First-principles data

pristine Ru(0001), ordered monolayer of the thiol C4H10S (R-SH → RS* + ½ H2, R = butyl), 5.29 molecules per nm², 1 per cell | optB88-vdW on rev-vdW-DF2 geometries (remark: this kind of calculation missed its lab check; such changes were mostly too negative; noisy by about 0.05 eV) | overlayer-induced change in work function ΔW -2.41 eV
monoclinic ZrO₂ (space group P2₁/c), cobalt substitutional on zirconium, net spin 4 μB at charge +1 and 5 μB at charge 0 | DD-r2SCAN (remark: the same atoms are lower as another defect; the spin is unsure; such values missed their lab check) | 1D effective phonon energy ħΩ, charge +1, +1/0 CCD 38 meV | E(q = 0, Req of q = +1) − E(q = 0, Req of q = 0) 1.10 eV | HR factor, q = 0, starting at the q = +1 geometry 23 | 1D effective phonon energy ħΩ, charge 0, +1/0 CCD 42 meV | emission FWHM at 0 K for electron capture in charge state +1 0.60 eV
6-atom Rh cluster on the Cu(100) surface, lowest heaped or upright form | r2SCAN+rVV10 (remark: the program warned about an electronic state) | minimum Rh-Rh interatomic distance in the cluster 2.45 Å | d_min to surface Cu 2.48 Å | qB(cluster) -0.74 e | ms of the cluster (Hirshfeld, net) 5.8 Bohr magnetons | cluster–substrate binding energy excluding the relaxation of the detached cluster (positive = bound) 13.37 eV
Sc-substituted GaN in the rocksalt structure (Sc cation-site fraction 8.33%), stress-free, one quasi-random Ga44Sc4N48 cell | r2SCAN+rVV10 (remark: this method missed its lab check) | relative energy (wurtzite phase = 0) 735.9 meV per formula unit
rutile TiO2 with 2 La for Ti and 2 interstitial Li in 8 formula units, lowest arrangement found, stress-free, space group Ima2, the ideal rutile cell's axes a ≤ b, single domain at 0 K and fixed strain | DFT (LDA) (remark: the same calculation in r2SCAN+rVV10 missed its lab check; the cell is polar, so this may be a frozen ferroelectric's response; undoped rutile TiO2 comes out much too soft) | effective k value along b over ±1 MV/cm 37.5 | induced dielectric polarization P_ind (E ∥ b, 1 MV/cm) 3.23 μC/cm2 | energy storage density at 1 MV/cm along b 1.61 J/cm³
H₃PO₄-assisted hydrolysis of the Si–N bond of Si(NH₂)₂-NH in the Si(NH₂)₂NH(SiH₂NH) ring (a silicon nitride cluster model) in aqueous solution, 3 further explicit waters, etchant at 1 mol/L, associative path | B3LYP-D4/C-PCM (remark: this method missed its lab check; probably overstates the barrier, as another protonated group would leave first; another path, with a much lower barrier, may be taken instead; ωB97M-V's Si-N barriers are far below those from measured etch rates) | free energy rise between the two structures that determine the ωB97M-V barrier (25 °C) 83.5 kJ mol⁻¹
amorphous SiO2 with 4.1 OH per nm², reaction OH* + Hhfac → hfac* + H2O (Hhfac = hexafluoroacetylacetone (enol)), 1.45 nm² cell, gas at 10 Pa | transition-state theory on HSE06-D3(BJ)//r2SCAN+rVV10 (remark: not checked against measurements; one patch of a glass that a learned potential made; the slab has a lower form) | Ea for desorption of the gaseous product (Arrhenius, 250 °C) 0.20 eV | log10 of the rate coefficient for desorption of the gaseous product in s⁻¹ at 250 °C 12.9
a-In-Zn-O (cation ratio In:Zn = 1:2), O atom (bonded to 2 In and 2 Zn at 1.92 to 2.41 Å), defect-free, quenched sample 2 | r2SCAN with semicore states (remark: such values missed their lab check; a learned potential made the glass) | ¹⁷O quadrupole coupling constant (C_Q) 3.35 MHz
amorphous In-Ga-Zn oxide (In:Ga:Zn = 2:1:1), In atom (bonded to 6 O at 2.08 to 2.26 Å), defect-free, quenched sample 2 | HSE06 on r2SCAN geometries (remark: such values missed their lab check, which had only other elements; a learned potential made the glass) | C_Q(¹¹⁵In) 196 MHz
gaseous ZrEtCl2, name: dichloro(ethyl)zirconium | ωB97M-V//ωB97X-D3(BJ) | Zr 4d contribution to the orbital from which the electron is removed in vertical ionisation 72 % | Zr 5s contribution to the orbital from which the electron is removed in vertical ionisation 18 % | contribution from outside the free atoms' occupied shells to the orbital emptied by vertical ionisation 4 % | r_rms (ionized orbital, vertical ionization) 1.6 Å
chlorine segregated at the Cu(111)∥Ru(0001) coincidence interface, one solute atom per 0.72 nm², matched at 13:12 surface cells, rotated by 16.1°, Ru strained by -2.7% and -2.7% | DFT-PBEsol (remark: not checked against measurements; an idealized interface, with no sites tried inside the Ru) | minimum segregation energy over all sites, relative to a substitutional site in bulk Cu (negative if bound) -0.45 eV
reaction of SiCl₄ with H₂O to form SiCl₃OH and HCl in the gas phase | ωB97X-D3(BJ) | singlet TS entropy relative to isolated reactants (T = 298 K, p = 1 bar) -133.8 J/(mol K) | ΔZPVE from the separated reactants to the singlet TS -0.2 kJ mol⁻¹
α-Al2O3 (space group R-3c), Zn on Al's site, charge +1, spin 1, about C3 symmetry, nucleus: Al with 6 O at 1.84 to 1.96 Å, 1.9 Å from the atom with the most spin, mean of 3 alike | r2SCAN on HSE06 geometries (remark: the sign means little, as η is near 1) | ²⁷Al CQ -2.20 MHz
the gas-phase reaction RuO4 + cyclo[NHSiH2NHSiH2] → RuO3(cyclo[NSiH2NHSiH2])(OH), second reactant: a molecular model of a silazane ring of two Si; surface modeled: silicon nitride | ωB97X-D3(BJ) | Hirshfeld atomic charge on ruthenium in reactant 1 1.07 e
gaseous B(CO)⁺, singlet, cation of: carbonylboron | ωB97X-D3(BJ) | distance between the boron and carbon atoms 2.138 Å
a-HfO₂ functionalized with OH at 6.7 groups/nm², C atom (bonded to 2 H, C and Al; one of 3 alike) of intact adsorbed AlEt3, coverage 0.84 per nm² | HSE06 ΔSCF on r2SCAN+rVV10 geometries (remark: not checked against measurements; one small patch, and a learned potential made the glass) | C 1s binding energy shift relative to C bonded to 2 H, C and Al in gas-phase triethylaluminum -1.90 eV